Simulation summary

We ran HSE06 with spin–orbit coupling on hole carriers in ThCr2Si2-type Zn2BaP2 and found that its S (900 K, doping 1e+18 cm⁻³) is 27 uV/K, its S (900 K, doping 1e+19 cm⁻³) is 369 uV/K, its S (900 K, doping 1e+20 cm⁻³) is 241 uV/K and its S (900 K, doping 1e+21 cm⁻³) is 140 uV/K.
We ran HSE06 with spin–orbit coupling on electrons in Sr2CdWO6 in P21/c and found that its peak relaxation-time-normalized power factor at room temperature is 11 ×10¹⁰ W/(m K² s), its peak relaxation-time-normalized power factor at 600 K is 14 ×10¹⁰ W/(m K² s) and its peak relaxation-time-normalized power factor at 900 K is 13 ×10¹⁰ W/(m K² s).